DFT results

formula, space group, functional, remark, heat of formation [eV per atom]
InHgCsCl6, P312, DFT (PBEsol), -, -1.24
Al2ZnSc3, P4/mmm, DFT (PBEsol), -, -0.45
B3AlP2Sb2, P3m1, r2SCAN meta-GGA, -, 0.04
AuNaRbSb, Ama2, r2SCAN+D4, -, -0.48
AlHf2TaB8, P6/mmm, DFT (PBEsol), -, -0.71
TaWSi2C4, P3m1, SevenNet-0 (machine-learned potential), -, -0.02
YCdAsSe, R3m, HSE06 hybrid DFT, -, -1.01
Mg3BeS3Se, R3m, r2SCAN+D3(BJ)-ATM, doubtful: it includes the strain energy of another functional's geometry, -1.43
CuHg2TlTe4, Cm, r2SCAN+SOC, -, -0.18
AlInScHf, I4/mmm, r2SCAN meta-GGA, -, -0.38
NaICl2, P63/mmc, HSE06 hybrid DFT, -, -1.07
BiIn4CaSb, Cm, vdW-DF3-opt2, -, -0.22
Al2CN2O2, P63/mmc, revTPSS, doubtful: it includes the strain energy of another functional's geometry, -1.57
RbPF6, C2/m, DFT (PBEsol), -, -2.85
Al3AgZr4, Pmmm, r2SCAN meta-GGA, -, -0.36
ordered In0.5Ga0.5Te0.25Se0.25S0.5, Cm, PET-OMat-S+D3(BJ) (machine-learned potential), -, -0.51